First-principles data

- amorphous SiO2 with 4.1 OH per nm², reaction O-H* + MoO2Cl2 → O-MoO2Cl* + HCl at a full inhibitor layer of (diethylamino)trimethylsilane (bound by SiMe3(NEt2) + H* → SiC3H9* + C4H11N; 2.8 per nm²), 1.45 nm² cell: r²SCAN+rVV10 (remark: not checked against measurements; one patch of a glass that a learned potential made; the slab has a lower form) apparent barrier (transition state vs. separated reactants) 0.72 eV, E$_{a}$ from the adsorbed state 1.19 eV, ΔE$_{r}$ for forming the adsorbed products from the non-interacting reactants 0.08 eV, net reaction energy with reactants and products at infinite separation 0.28 eV